trigonal CdHgTe2 (P3m1), superlattice period 3 + 3 | r2SCAN | density: 6.654 g/cm3 | mean nearest-neighbour distance: 2.843 Å | a-axis lattice constant: 4.638 Å | lattice parameter c: 22.83 Å | average distance d_avg from Cd to the 4 nearest atoms: 2.843 Å | average distance d_avg from Hg to the 4 nearest atoms: 2.847 Å
tetragonal TaTiCo6 (I4mm), superlattice period 1 + 1 | PBEsol | density: 10.51 g/cm3 | mean nearest-neighbour distance: 2.510 Å | a-axis lattice constant: 3.583 Å | lattice parameter c: 14.34 Å | average distance d_avg from Ta to the 12 nearest atoms: 2.548 Å | average distance d_avg from Ti to the 12 nearest atoms: 2.520 Å